Calculations on vacancy-mediated lithium self-diffusion in Br₈LiSc₃ in R3̄m (path: the easiest) with r2SCAN+rVV10 on a learned potential's paths yield a migration barrier via the ion's own sites only of 0.61 eV. Calculations on vacancy-mediated boron self-diffusion in B₈Ru₆Ta₇ in P6/m (path: the easiest) with r2SCAN on a learned potential's paths yield a migration barrier via the ion's own sites only of 3.38 eV. Calculations on vacancy-mediated aluminum self-diffusion in ordered Ga₁.₇₅Al₀.₂₅O₃ in P1̄ (ion charge: 3, path: the easiest) with HSE06 on a learned potential's paths yield a migration barrier via the ion's own sites only of 4.83 eV. Calculations on Al migration by the vacancy mechanism in Ga3AlP4 in I-42m (charge: 3, path: the easiest) with r2SCAN on a learned potential's paths yield a migration barrier via the ion's own sites only of 3.48 eV. With HSE06 on a learned potential's paths, we obtain for vacancy-mediated scandium self-diffusion in BiS₃Sc in R3c (ion charge: 3, path: the easiest) a migration barrier via the ion's own sites only of 2.36 eV. With HSE06 on a learned potential's paths, we obtain for vacancy-mediated germanium self-diffusion in half-Heusler GePtTi in F4̄3m (path: the easiest) a migration barrier via the ion's own sites only of 3.48 eV. Calculations on vacancy-mediated aluminum self-diffusion in ordered In₀.₈₇₅Al₀.₁₂₅P in F4̄3m (ion charge: 3, path: the easiest) with HSE06 on a learned potential's paths yield a migration barrier via the ion's own sites only of 4.85 eV.